Simulation summary

crystal, system, theory, remark, result
"thermal ALD of HfSi on Si-terminated HfSi(210) (axes b < c < a) from Hf(N(CH3)2)3Cp, then Si2H6", "doses: 10 Pa for 2 s then 100 Pa for 10 s, with 5 s purges", a mean-field microkinetic model on r2SCAN+rVV10//rev-vdW-DF2 (worse than guessing on published processes), "this model missed its lab check; the model has no sink for the precursor's carbon, so any that stays limits growth; no growth of HfSi, with solid SiC favoured; that may be false, as this functional puts deposition too far uphill", net Hf deposition per ALD cycle at 400 °C 0.00 atoms/nm²; net Si deposition per ALD cycle at 400 °C 0.00 atoms/nm²
"thermally activated (plasma-free) ALD of HfN on HfN(100) exposing both Hf and N, exposures in the order HfI4, NH3, H2", "doses: 10 Pa for 2 s then 100 Pa for 10 s then 100 Pa for 10 s, with 5 s purges", a mean-field microkinetic model on r2SCAN+rVV10//rev-vdW-DF2 (worse than guessing on published processes), "this model missed its lab check; the model lacks some of a nitride's states, so a lack of growth may be false; no growth of HfN; that may be false, as this functional puts deposition too far uphill", net Hf deposition per ALD cycle at 400 °C 0.0087 atoms/nm²; net N deposition per ALD cycle at 400 °C 0.011 atoms/nm²